Calculated properties

crystal; symmetry; case; method; result
Ta2PdSb3; P-4m2, #115; at the lattice parameters of Zr2PdSb3; AM05; N(E) within ~0.2 eV of EF 0.735 states/eV per atom
LaRhTe; F-43m, #216; -; r2SCAN+SOC; calculated bandgap 0.86 eV